{"formula": "BGaNP", "sg": "No. 156", "case": "under biaxial strain of +3% in the (0001) plane, other dimensions fixed", "xc": "r²SCAN", "directionally averaged hole effective mass (harmonic mean) [mₑ]": 0.373, "E_strain [meV atom⁻¹]": 27.46, "⟨σ∥⟩ (tension positive) [GPa]": 11.62}
{"formula": "CaCu2", "sg": "No. 139", "xc": "GGA-PBEsol", "DOS within ~0.2 eV of EF [states/eV per atom]": 0.428, "average electron speed at the Fermi level [10⁵ m/s]": 5.623, "Voigt–Reuss–Hill shear modulus [GPa]": 27.32, "polycrystalline Young's modulus (Hill) [GPa]": 71.60, "elastic stiffness c11 [GPa]": 85.28, "elastic stiffness c12 [GPa]": 65.73}